Simulation summary

We ran BEEF-vdW on rev-vdW-DF2 geometries on an ordered monolayer of the alcohol C8H18O (R-OH → RO* + ½ H2, R = octyl) on (111) face of bare platinum (3.75 molecules per nm², 1 per cell) (remark: not checked against measurements) and found that its monolayer formation energy per molecule from the uncoated substrate and the vapor (negative values favorable) is 0.13 eV and its bare-surface work function Φ<sub>0</sub> is 5.92 eV.
We ran HSE06 ΔSCF on r2SCAN geometries on an O atom (neighbours Ga at 1.82 Å (which has 4 O), Ga at 1.87 Å (4 O), Ga at 2.11 Å (6 O)) in non-crystalline Ga<sub>2</sub>O<sub>3</sub> (defect-free, quenched sample 5) (remark: not checked against measurements; a learned potential made the glass) and found that its XPS chemical shift ΔE<sub>b</sub> of the O 1s level relative to its mean in the defect-free film is 0.21 eV.
When a Be<sub>Al</sub>-Y<sub>Al</sub> pair in AlN (charge 0, spin 1/2, about C1 symmetry, nucleus: Y with 5 N at 2.13 to 2.87 Å, part of the defect, 2.19 Å from the atom with the most spin) is calculated with r2SCAN on HSE06 geometries (remark: the isotropic part lacks core polarization), the A<sub>iso</sub>(⁸⁹Y) is -33.5 MHz and the axial component b of the ⁸⁹Y hyperfine tensor (where A∥ = a + 2b) is -12.2 MHz.
We ran HSE06 on r2SCAN+rVV10 geometries on P42/nmc tetragonal ZrO<sub>2</sub>, Er on 6.25% of cation sites, compensating O vacancies on 1.56% of O sites (clamped to the polar phase's (111) plane at -2% biaxial strain, in its own lowest orientation, one quasi-random Zr30Er2O63 cell) (remark: not checked against measurements; 4f levels left out) and found that its shift of the highest occupied level from its position in the polar Pca2_1 film, using anion alignment is -0.12 eV and its conduction band minimum relative to that of the polar Pca21 film (aligned at the anions) is 0.74 eV.
When a Si<sub>La</sub>-V<sub>O</sub> pair in A-type La<sub>2</sub>O<sub>3</sub> (charge 0, spin 1/2, on the O site with 4 La at a mean 2.39 Å, about Cs symmetry, nucleus: La with 7 O at 2.33 to 2.77 Å, 3.85 Å from the atom with the most spin, mean of 2 alike) is calculated with DD-PBE0 on HSE06 geometries (remark: hardly checked against measurements for such a metal; this charge is never the stable one; the orbital term is left out, and may be large; the isotropic part lacks core polarization), the isotropic hyperfine constant a<sub>iso</sub> of ¹³⁹La is 16.8 MHz and the anisotropic ¹³⁹La hyperfine coupling constant b (A∥ = a + 2b) is -0.37 MHz.
When an unsupported (010) nanosheet comprising 6 cationic layers of m-Hf<sub>0.5</sub>Zr<sub>0.5</sub>O<sub>2</sub> (P21/c) (Hf and Zr in alternate planes, with 1 × (3 O replaced by 2 N) on each face per 27 Å² cell) is calculated with one-shot HSE06 on r2SCAN+rVV10 orbitals and geometries (remark: not checked against measurements), the IP − IP_bare (each from the bulk valence band edge and averaged over both faces) is -1.97 eV.
When Cd solute in Pd<sub>2</sub>Si in P-62m, #189 (rich limits set by the pure elements or spontaneous vacancies, ignoring other compounds) is calculated with PBEsol on r2SCAN geometries (remark: the same calculation in r2SCAN missed its lab check), the activation energy for Pd-vacancy-mediated diffusion at equilibrium under Pd-rich conditions, referenced to the most stable site is 4.94 eV and the equilibrium E<sub>a</sub> for Pd-vacancy-assisted diffusion from the ground-state site, Si-rich is 1.87 eV.
We ran r2SCAN+rVV10//rev-vdW-DF2 on the reaction Zr(CH3)Cl3* + H* → ZrCl3* + CH4* on Al-terminated D023-ZrAl3(110) (remark: the same calculation in rev-vdW-DF2 missed its lab check) and found that its reaction barrier referenced to the separately adsorbed reactants is 1.01 eV.
We ran r2SCAN on an O atom (neighbours Ga at 1.84 Å (which has 4 O), Ga at 1.85 Å (3 O), Ga at 1.89 Å (5 O); 3.17 Å from the defect) at an O vacancy holding one H (charge 0; as H on metal; the missing O was bonded to 2 Ga and 1 Zn; nearest metals Ga at 1.7 Å, Ga at 1.9 Å, Zn at 2.3 Å, Zn at 3.0 Å and Zn at 3.3 Å) in amorphous oxide of Ga and Zn in the atomic ratio 1:1 (remark: not checked against measurements; a learned potential made the glass; it may ionize in a larger cell; this form is never the stable one in HSE06) and found that its A<sub>iso</sub>(¹⁷O) is -96.0 MHz, its ¹⁷O HFC tensor principal value of least magnitude is -87.0 MHz, its intermediate-magnitude ¹⁷O A-tensor principal component is -88.0 MHz and its largest-magnitude ¹⁷O A-tensor principal component is -112 MHz.
When the bond scission HCOOH(a) → COOH(a) + H(a) on Mo(321) with an ethylbenzene adlayer of 1.2 molecules/nm² (1.67 nm² cell, PhEt: ethylbenzene) is calculated with r2SCAN+rVV10//rev-vdW-DF2 (remark: the same calculation in rev-vdW-DF2 missed its lab check on clean surfaces' barriers; the clean surface's cell may differ in width), the change in transition-state energy from the clean surface, with both energies relative to the gas is 0.01 eV.
When the homogeneous gas-phase protolytic reaction between MoO(NH<sub>2</sub>)<sub>3</sub>Cl and NH<sub>3</sub> producing MoO(NH<sub>2</sub>)<sub>4</sub> and HCl is calculated with ωB97M-V//ωB97X-D3(BJ) (remark: this method missed its lab check on transition metals' reaction enthalpies), the heat of reaction ΔH at 298 K is 101.8 kJ mol⁻¹, the reaction Gibbs energy Δ<sub>r</sub>G at 100 °C and 1 bar is 101.7 kJ mol⁻¹, the reaction Gibbs energy Δ<sub>r</sub>G at 200 °C and 1 bar is 101.6 kJ mol⁻¹, the reaction Gibbs energy Δ<sub>r</sub>G at 300 °C and 1 bar is 101.2 kJ mol⁻¹ and the reaction Gibbs energy Δ<sub>r</sub>G at 400 °C and 1 bar is 100.7 kJ mol⁻¹.
We ran HSE06 on r2SCAN+rVV10 geometries on a PtSe<sub>2</sub> monolayer on a polar CuBiP<sub>2</sub>S<sub>6</sub> monolayer (√3×√3 on 1×1 cells, rotated by 30°, the polar layer strained to fit, as the polar layer's dipole switches from away from PtSe2 to toward it) (remark: not checked against measurements) and found that its change in valence band alignment (VBM of PtSe<sub>2</sub> referenced to the polar layer's VBM) is -0.286 eV and its atom-averaged electrostatic potential shift, PtSe<sub>2</sub> minus polar layer is 0.380 V.
We ran HSE06 on a Ge<sub>Ga</sub>-V<sub>Ga</sub> pair in GaN (net spin 1 μB at charge -1 and 0 μB at charge -2) (remark: from an extrapolated curve; such barriers missed their lab check, and real ones can be far lower) and found that its classical activation energy for hole capture at charge -2, from the CC diagram is 1.20 eV.
We ran r2SCAN molecular dynamics on the recoil ejection of OH from the surface of rearranged form of bare monoclinic HfO2(001), then modified (added HCl: 0.9 per nm²) (kick along the outward normal to the group OH as a whole, which has 2 O-Hf bonds to the surface and whose O lies 0.94 Å below the highest atom, 1.06 nm² cell at 0 K, one trajectory after a recoil of 7.646 eV) and found that its ΔE<sub>pot</sub>(t = 5.94 fs) is 1.27 eV, its ΔE<sub>pot</sub>(t = 12.77 fs) is 3.21 eV, its ΔE<sub>pot</sub>(t = 21.07 fs) is 4.41 eV, its ΔE<sub>pot</sub>(t = 30.07 fs) is 5.18 eV, its ΔE<sub>pot</sub>(t = 43.57 fs) is 5.97 eV and its ΔE<sub>pot</sub>(t = 57.02 fs) is 6.14 eV.
When Ni solute at the Σ13(510)[001] symmetric tilt grain boundary of fcc Cu (substituting for Cu, 1.02 solute atoms per nm²) is calculated with r2SCAN + Landauer transport (remark: this method missed its lab check on pure metals' clean boundaries; the solute hardly binds there; the solute's site lies off the boundary plane; may not be converged), the solute-induced increase in specific grain boundary resistance is 0.018 fΩ m², the resistance–area product (RA) is 0.130 fΩ m², the electron reflection coefficient R (mean) is 12.8 % and the Landauer conductance per unit area is 0.9846 ×10¹⁵ S/m².
When interstitial C in bixbyite In2O3 in Ia-3 (charge +4, no free-carrier scattering, 1e20 defects/cm³) is calculated with r2SCAN + T-matrix and Boltzmann transport (remark: this method missed its lab check on dopants that give free carriers; the defect's scattering is probably a little low), the LTC at 300 K with the defect modelled as massless and altering only the interatomic force constants is 8.74 W/(m K).
We ran harmonic transition-state theory on optB88-vdW//rev-vdW-DF2 on the reaction Co(iPr-amd)2* → Co(CH3CH(CH3)NC(CH2)NCH(CH3)CH3)(iPr-amd)* + H* on Si-terminated CoSi2(111) precovered with 4.0 I per nm² (1.49 nm² cell, iPr-amd: N,N'-diisopropylacetamidinate) (remark: the same calculation in rev-vdW-DF2 missed its lab check on clean surfaces' barriers; may be too fast, as any rise to the separated fragments isn't counted) and found that its log10 of the rate constant of the forward reaction in s⁻¹ at 200 °C is -4.7, its log10 of the rate constant of the forward reaction in s⁻¹ at 300 °C is -1.9 and its log10 of the rate constant of the forward reaction in s⁻¹ at 400 °C is 0.2.
When the reaction CH3C(CH2)N* → CH3C(CH)N* + H* on Al/Cu-terminated θ-CuAl2(101) is calculated with RPBE//rev-vdW-DF2 (remark: not checked against measurements; the surface itself rearranges), the ΔE of reaction with adsorbates at infinite separation is 0.10 eV.
When the etch reaction AlF3(s) + 2 CH3COOH(g) → AlF(CH3COO)2(g) + 2 HF(g) of bulk AlF3 in R-3c is calculated with HSE06-D3(BJ)//r2SCAN+rVV10 (remark: only r2SCAN+rVV10 has a lab check's verdict), the overall reaction energy per removed atom is 2.70 eV.
When gaseous PO2H (name: hydridodioxophosphorus) is calculated with binary-encounter-Bethe (BEB) theory on G0W0 levels//ωB97X-D3(BJ) (remark: not checked against measurements), the electron-impact ionisation rate coefficient for Maxwellian electrons at kT = 2 eV is 4.1e-17 m³/s, the electron-impact ionisation rate coefficient for Maxwellian electrons at kT = 3 eV is 5.3e-16 m³/s, the electron-impact ionisation rate coefficient for Maxwellian electrons at kT = 5 eV is 4.9e-15 m³/s and the electron-impact ionisation rate coefficient for Maxwellian electrons at kT = 10 eV is 3.2e-14 m³/s.
When intact adsorbed octafluorocyclobutane on pristine surface of amorphous InGaZnO<sub>4</sub> (coverage 0.86 per nm²) is calculated with r2SCAN on r2SCAN+rVV10 geometries (remark: one small patch, and a learned potential made the glass), the ΔE<sub>vac</sub> (adsorbate-covered minus adsorbate-free surface) is -0.20 eV.
When one impact of a neutral 25 eV Ar atom on α-cristobalite SiO<sub>2</sub>(101) with Si–H at a density of 4.9 nm⁻² (incident along the normal, aimed at a point 0.1 Å from the highest Si atom, on a line that passes 0.68 Å from H 1.3 Å above the top and 0.10 Å from Si at the top, slab at 0 K, at the moment of the greatest force on the projectile) is calculated with r2SCAN (remark: not checked against measurements; one trajectory, not a mean), the potential energy U, with U = 0 for the slab at rest and the projectile infinitely far away is 13.55 eV.
When Si diffusion along the (11-21)[1-100] symmetric tilt grain boundary in hcp Ru is calculated with PBEsol (remark: the same calculation in r2SCAN missed its lab check), the migration energy of the Si–vacancy pair on Ru sites along [1-100] is 1.39 eV and the migration energy of the Si–vacancy pair on Ru sites along [11-2-6] is 1.49 eV.
We ran ωB97M-V//ωB97X-D3(BJ) on the metathesis reaction ZnCl<sub>2</sub> + SiH(CH<sub>3</sub>)<sub>3</sub> → ZnHCl + SiCl(CH<sub>3</sub>)<sub>3</sub> in the gas phase (remark: not checked against measurements) and found that its enthalpy of activation at 298 K (singlet pathway, from separated reactants) is 74.5 kJ mol⁻¹.